crystal  case  method  remark  C_Q (e²qQ/h) of ⁷¹Ga [MHz]
a-InGaZnO4 at a low density of 4.75 g/cm³  Ga atom (bonded to 4 O at 1.83 to 1.87 Å), defect-free, melt-quenched sample 3  r2SCAN with semicore states  such values missed their lab check; a learned potential made the glass  12.0